Q: What does r2SCAN shifted to the HSE06 gap give for KSO2Cl (P2_1, #4)?
A: The optical absorption edge at 1 μm⁻¹ (direct transitions only) is 4.51 eV, the computed E_onset − Eg is 0.09 eV, the optical absorption edge at 10 μm⁻¹ (direct transitions only) is 4.51 eV, the linear absorption coefficient (direct transitions, 589 nm) is 0.00 per μm and the ideal solar cell efficiency for a 0.5 μm thick absorber with direct absorption only is 0.0 %.

Task: estimate the r2SCAN+rVV10 shifted to the HSE06 gap result for Ba(AsF6)2 (P-1, #2).
Answer: optical absorption edge at 1 μm⁻¹ (direct transitions only) 8.30 eV, computed E_onset − Eg 0.28 eV, optical absorption edge at 10 μm⁻¹ (direct transitions only) 8.73 eV, linear absorption coefficient (direct transitions, 589 nm) 0.00 per μm and ideal solar cell efficiency for a 0.5 μm thick absorber with direct absorption only 0.0 %

Q: What does r2SCAN+rVV10 shifted to the HSE06 gap give for GdInCl6 (C2)?
A: The optical absorption edge at 1 μm⁻¹ (direct transitions only) is 5.02 eV, the computed E_onset − Eg is 0.12 eV, the optical absorption edge at 10 μm⁻¹ (direct transitions only) is 5.27 eV, the linear absorption coefficient (direct transitions, 589 nm) is 0.00 per μm and the ideal solar cell efficiency for a 0.5 μm thick absorber with direct absorption only is 0.0 %.

Task: estimate the r2SCAN+rVV10 shifted to the HSE06 gap result for C6H8AgN3O2 (P2_1, #4).
Answer: optical absorption edge at 1 μm⁻¹ (direct transitions only) 5.34 eV, computed E_onset − Eg 0.06 eV, optical absorption edge at 10 μm⁻¹ (direct transitions only) 5.62 eV, linear absorption coefficient (direct transitions, 589 nm) 0.00 per μm and ideal solar cell efficiency for a 0.5 μm thick absorber with direct absorption only 0.0 %

Q: What does r2SCAN+U shifted to the HSE06 gap give for Rb2NiPd2O6 (C2/m)?
A: The optical absorption edge at 1 μm⁻¹ (direct transitions only) is 2.80 eV, the computed E_onset − Eg is 0.04 eV, the optical absorption edge at 10 μm⁻¹ (direct transitions only) is 3.31 eV, the linear absorption coefficient (direct transitions, 589 nm) is 0.00 per μm and the ideal solar cell efficiency for a 0.5 μm thick absorber with direct absorption only is 6.7 %.

Task: estimate the r2SCAN shifted to the HSE06 gap result for ZnS (P3m1).
Answer: optical absorption edge at 1 μm⁻¹ (direct transitions only) 3.41 eV, computed E_onset − Eg 0.03 eV, optical absorption edge at 10 μm⁻¹ (direct transitions only) 4.60 eV, linear absorption coefficient (direct transitions, 589 nm) 0.00 per μm and ideal solar cell efficiency for a 0.5 μm thick absorber with direct absorption only 1.6 %

Q: What does r2SCAN shifted to the HSE06 gap give for Ca2Al3O5(OH)3 (Cmce, #64)?
A: The optical absorption edge at 1 μm⁻¹ (direct transitions only) is 6.69 eV, the computed E_onset − Eg is 0.34 eV, the optical absorption edge at 10 μm⁻¹ (direct transitions only) is 7.58 eV, the linear absorption coefficient (direct transitions, 589 nm) is 0.00 per μm and the ideal solar cell efficiency for a 0.5 μm thick absorber with direct absorption only is 0.0 %.

Task: estimate the r2SCAN+rVV10 shifted to the HSE06 gap result for C20H34N4O8 (P-1, #2).
Answer: optical absorption edge at 1 μm⁻¹ (direct transitions only) 4.90 eV, computed E_onset − Eg 0.03 eV, optical absorption edge at 10 μm⁻¹ (direct transitions only) 5.37 eV, linear absorption coefficient (direct transitions, 589 nm) 0.00 per μm and ideal solar cell efficiency for a 0.5 μm thick absorber with direct absorption only 0.0 %

Task: estimate the r2SCAN shifted to the HSE06 gap result for Ba2SrSn2O7 (I4/mmm, #139).
Answer: optical absorption edge at 1 μm⁻¹ (direct transitions only) 4.29 eV, computed E_onset − Eg 0.48 eV, optical absorption edge at 10 μm⁻¹ (direct transitions only) 4.96 eV, linear absorption coefficient (direct transitions, 589 nm) 0.00 per μm and ideal solar cell efficiency for a 0.5 μm thick absorber with direct absorption only 0.0 %

Task: estimate the r2SCAN shifted to the HSE06 gap result for K2SrGeO4 (I-4, #82).
Answer: optical absorption edge at 1 μm⁻¹ (direct transitions only) 5.29 eV, computed E_onset − Eg 0.57 eV, optical absorption edge at 10 μm⁻¹ (direct transitions only) 5.85 eV, linear absorption coefficient (direct transitions, 589 nm) 0.00 per μm and ideal solar cell efficiency for a 0.5 μm thick absorber with direct absorption only 0.0 %

Task: estimate the r2SCAN shifted to the HSE06 gap result for Cs3Tl2PuO6 (C2/m).
Answer: optical absorption edge at 1 μm⁻¹ (direct transitions only) 3.16 eV, computed E_onset − Eg 0.19 eV, optical absorption edge at 10 μm⁻¹ (direct transitions only) 3.41 eV, linear absorption coefficient (direct transitions, 589 nm) 0.00 per μm and ideal solar cell efficiency for a 0.5 μm thick absorber with direct absorption only 3.1 %

Task: estimate the r2SCAN+rVV10 shifted to the HSE06 gap result for RbNaZn2Br6 (C2/c, #15).
Answer: optical absorption edge at 1 μm⁻¹ (direct transitions only) 4.75 eV, computed E_onset − Eg 0.07 eV, optical absorption edge at 10 μm⁻¹ (direct transitions only) 5.50 eV, linear absorption coefficient (direct transitions, 589 nm) 0.00 per μm and ideal solar cell efficiency for a 0.5 μm thick absorber with direct absorption only 0.0 %

Task: estimate the r2SCAN+U shifted to the HSE06 gap result for BiFe2ScO6 (R3, #146).
Answer: optical absorption edge at 1 μm⁻¹ (direct transitions only) 3.21 eV, computed E_onset − Eg 0.16 eV, optical absorption edge at 10 μm⁻¹ (direct transitions only) 3.33 eV, linear absorption coefficient (direct transitions, 589 nm) 0.00 per μm and ideal solar cell efficiency for a 0.5 μm thick absorber with direct absorption only 2.6 %

Q: What does r2SCAN+U shifted to the HSE06 gap give for MnMoF5 (C2/c, #15)?
A: The optical absorption edge at 1 μm⁻¹ (direct transitions only) is 4.63 eV, the computed E_onset − Eg is 1.06 eV, the optical absorption edge at 10 μm⁻¹ (direct transitions only) is 5.67 eV, the linear absorption coefficient (direct transitions, 589 nm) is 0.00 per μm and the ideal solar cell efficiency for a 0.5 μm thick absorber with direct absorption only is 0.0 %.

Task: estimate the r2SCAN+rVV10 shifted to the HSE06 gap result for Cs2Li2GeS4 (P-1, #2).
Answer: optical absorption edge at 1 μm⁻¹ (direct transitions only) 3.86 eV, computed E_onset − Eg 0.19 eV, optical absorption edge at 10 μm⁻¹ (direct transitions only) 4.31 eV, linear absorption coefficient (direct transitions, 589 nm) 0.00 per μm and ideal solar cell efficiency for a 0.5 μm thick absorber with direct absorption only 0.3 %

Task: estimate the r2SCAN+rVV10 shifted to the HSE06 gap result for VC10O6N3H8 (C2).
Answer: optical absorption edge at 1 μm⁻¹ (direct transitions only) 4.18 eV, computed E_onset − Eg 0.11 eV, optical absorption edge at 10 μm⁻¹ (direct transitions only) 4.73 eV, linear absorption coefficient (direct transitions, 589 nm) 0.00 per μm and ideal solar cell efficiency for a 0.5 μm thick absorber with direct absorption only 0.0 %

Q: What does r2SCAN shifted to the HSE06 gap give for Na3Mg2F7 (I4/mmm, #139)?
A: The optical absorption edge at 1 μm⁻¹ (direct transitions only) is 8.40 eV, the computed E_onset − Eg is 0.19 eV, the optical absorption edge at 10 μm⁻¹ (direct transitions only) is 9.14 eV, the linear absorption coefficient (direct transitions, 589 nm) is 0.00 per μm and the ideal solar cell efficiency for a 0.5 μm thick absorber with direct absorption only is 0.0 %.

Task: estimate the r2SCAN+rVV10 shifted to the HSE06 gap result for Fr2MgSe2 (Ibam).
Answer: optical absorption edge at 1 μm⁻¹ (direct transitions only) 3.27 eV, computed E_onset − Eg 0.47 eV, optical absorption edge at 10 μm⁻¹ (direct transitions only) 4.15 eV, linear absorption coefficient (direct transitions, 589 nm) 0.00 per μm and ideal solar cell efficiency for a 0.5 μm thick absorber with direct absorption only 2.1 %

Q: What does r2SCAN+rVV10 shifted to the HSE06 gap give for C14H14O4 (P2_1, #4)?
A: The optical absorption edge at 1 μm⁻¹ (direct transitions only) is 5.15 eV, the computed E_onset − Eg is 0.17 eV, the optical absorption edge at 10 μm⁻¹ (direct transitions only) is 5.93 eV, the linear absorption coefficient (direct transitions, 589 nm) is 0.00 per μm and the ideal solar cell efficiency for a 0.5 μm thick absorber with direct absorption only is 0.0 %.

Task: estimate the r2SCAN+rVV10 shifted to the HSE06 gap result for C32H36Al2Cl2CrN2S2 (P-1).
Answer: optical absorption edge at 1 μm⁻¹ (direct transitions only) 4.59 eV, computed E_onset − Eg 0.82 eV, optical absorption edge at 10 μm⁻¹ (direct transitions only) 4.93 eV, linear absorption coefficient (direct transitions, 589 nm) 0.00 per μm and ideal solar cell efficiency for a 0.5 μm thick absorber with direct absorption only 0.1 %

Q: What does r2SCAN+rVV10 shifted to the HSE06 gap give for C10H11NO4 (P-1)?
A: The optical absorption edge at 1 μm⁻¹ (direct transitions only) is 3.88 eV, the computed E_onset − Eg is 0.19 eV, the optical absorption edge at 10 μm⁻¹ (direct transitions only) is 3.88 eV, the linear absorption coefficient (direct transitions, 589 nm) is 0.00 per μm and the ideal solar cell efficiency for a 0.5 μm thick absorber with direct absorption only is 0.1 %.

Task: estimate the r2SCAN+rVV10 shifted to the HSE06 gap result for HgCr2O7 (P3_2, #145).
Answer: optical absorption edge at 1 μm⁻¹ (direct transitions only) 3.44 eV, computed E_onset − Eg 0.24 eV, optical absorption edge at 10 μm⁻¹ (direct transitions only) 3.56 eV, linear absorption coefficient (direct transitions, 589 nm) 0.00 per μm and ideal solar cell efficiency for a 0.5 μm thick absorber with direct absorption only 1.4 %

Task: estimate the r2SCAN+rVV10 shifted to the HSE06 gap result for Rb2GdTmS4 (P-3m1) (remark: 4f levels left out).
Answer: optical absorption edge at 1 μm⁻¹ (direct transitions only) 3.68 eV, computed E_onset − Eg 0.43 eV, optical absorption edge at 10 μm⁻¹ (direct transitions only) 3.90 eV, linear absorption coefficient (direct transitions, 589 nm) 0.00 per μm and ideal solar cell efficiency for a 0.5 μm thick absorber with direct absorption only 1.1 %

Q: What does r2SCAN+U shifted to the HSE06 gap give for K3Co2Cl2F5 (Imm2)?
A: The optical absorption edge at 1 μm⁻¹ (direct transitions only) is 5.62 eV, the computed E_onset − Eg is 0.60 eV, the optical absorption edge at 10 μm⁻¹ (direct transitions only) is 6.67 eV, the linear absorption coefficient (direct transitions, 589 nm) is 0.00 per μm and the ideal solar cell efficiency for a 0.5 μm thick absorber with direct absorption only is 0.0 %.

Task: estimate the r2SCAN+rVV10 shifted to the HSE06 gap result for C22H18O8 (P-1).
Answer: optical absorption edge at 1 μm⁻¹ (direct transitions only) 3.61 eV, computed E_onset − Eg 0.03 eV, optical absorption edge at 10 μm⁻¹ (direct transitions only) 3.95 eV, linear absorption coefficient (direct transitions, 589 nm) 0.00 per μm and ideal solar cell efficiency for a 0.5 μm thick absorber with direct absorption only 0.8 %

Task: estimate the r2SCAN+rVV10 shifted to the HSE06 gap result for Rb3LaPm2S6 (C2/m, #12) (remark: 4f levels left out).
Answer: optical absorption edge at 1 μm⁻¹ (direct transitions only) 3.63 eV, computed E_onset − Eg 0.38 eV, optical absorption edge at 10 μm⁻¹ (direct transitions only) 3.75 eV, linear absorption coefficient (direct transitions, 589 nm) 0.00 per μm and ideal solar cell efficiency for a 0.5 μm thick absorber with direct absorption only 0.7 %

Task: estimate the r2SCAN+rVV10 shifted to the HSE06 gap result for KAs4O6Br (P6/mmm, #191).
Answer: optical absorption edge at 1 μm⁻¹ (direct transitions only) 4.64 eV, computed E_onset − Eg 0.32 eV, optical absorption edge at 10 μm⁻¹ (direct transitions only) 4.69 eV, linear absorption coefficient (direct transitions, 589 nm) 0.00 per μm and ideal solar cell efficiency for a 0.5 μm thick absorber with direct absorption only 0.0 %

Q: What does r2SCAN+rVV10 shifted to the HSE06 gap give for HgC4N2H4Br2 (Imma, #74)?
A: The optical absorption edge at 1 μm⁻¹ (direct transitions only) is 3.28 eV, the computed E_onset − Eg is 0.25 eV, the optical absorption edge at 10 μm⁻¹ (direct transitions only) is 3.90 eV, the linear absorption coefficient (direct transitions, 589 nm) is 0.00 per μm and the ideal solar cell efficiency for a 0.5 μm thick absorber with direct absorption only is 2.3 %.

Q: What does r2SCAN shifted to the HSE06 gap give for NaPuAs2O7 (P1, #1)?
A: The optical absorption edge at 1 μm⁻¹ (direct transitions only) is 3.57 eV, the computed E_onset − Eg is 0.07 eV, the optical absorption edge at 10 μm⁻¹ (direct transitions only) is 4.63 eV, the linear absorption coefficient (direct transitions, 589 nm) is 0.00 per μm and the ideal solar cell efficiency for a 0.5 μm thick absorber with direct absorption only is 0.9 %.

Q: What does r2SCAN+rVV10 shifted to the HSE06 gap give for C13H20BrNO4 (P-1, #2)?
A: The optical absorption edge at 1 μm⁻¹ (direct transitions only) is 4.96 eV, the computed E_onset − Eg is 0.16 eV, the optical absorption edge at 10 μm⁻¹ (direct transitions only) is 5.14 eV, the linear absorption coefficient (direct transitions, 589 nm) is 0.00 per μm and the ideal solar cell efficiency for a 0.5 μm thick absorber with direct absorption only is 0.0 %.

Q: What does r2SCAN+rVV10 shifted to the HSE06 gap give for C16H16ClNO2S (P-1, #2)?
A: The optical absorption edge at 1 μm⁻¹ (direct transitions only) is 3.89 eV, the computed E_onset − Eg is 0.03 eV, the optical absorption edge at 10 μm⁻¹ (direct transitions only) is 3.93 eV, the linear absorption coefficient (direct transitions, 589 nm) is 0.00 per μm and the ideal solar cell efficiency for a 0.5 μm thick absorber with direct absorption only is 0.1 %.

Q: What does r2SCAN+rVV10 shifted to the HSE06 gap give for C6H3F3 (C2/c, #15)?
A: The optical absorption edge at 1 μm⁻¹ (direct transitions only) is 5.63 eV, the computed E_onset − Eg is 0.09 eV, the optical absorption edge at 10 μm⁻¹ (direct transitions only) is 5.77 eV, the linear absorption coefficient (direct transitions, 589 nm) is 0.00 per μm and the ideal solar cell efficiency for a 0.5 μm thick absorber with direct absorption only is 0.0 %.